* Zn9Ni2Y3 [No. 71]: r2SCAN ⟨V_Bader⟩(Y) 15.7 Å3, ⟨V_Bader⟩(Ni) 15.9 Å3, ⟨V_Bader⟩(Zn) 17.3 Å3
* Cu4Si [Imma]: r2SCAN ⟨V_Bader⟩(Cu) 11.2 Å3, ⟨V_Bader⟩(Si) 13.6 Å3